First-principles data

1. ScCo3B2 (P6/mmm): PBEsol N(E) within ~0.2 eV of EF 0.536 states/eV per atom
2. TiNb2TaC4 (P2/m), +4.5% uniaxial strain along [100]: r2SCAN N(E) within ~0.2 eV of EF 0.339 states/eV per atom, elastic strain energy 32.13 meV atom⁻¹, stress along the uniaxial loading direction (positive for tension) 20.68 GPa